DFT results

1. H2CdO2 [P-3m1], -2.4% biaxial strain in the (0001) plane: PBE+D3(BJ) strain normal to the (0001) plane 2.057 %
2. CrAl$_5$ [P6$_3$22], +1.5% isotropic strain within the (0001) plane: DFT-PBE strain normal to the (0001) plane -0.652 %